Cl-covered Ru(10-10) at a coverage of 8.7 Cl atoms/nm², starting from the clean surface, 0.92 nm² cell
functional: r²SCAN+rVV10
remark: from a provisional projection; r2SCAN+rVV10's magnetism here may be an artefact
mean ICOHP of the intact back bonds to Ru before the modification (surface Ru bonded to 1 Cl of the added atoms): -1.56 eV
mean ICOHP of the intact back bonds to Ru after the modification (surface Ru bonded to 1 Cl of the added atoms): -1.53 eV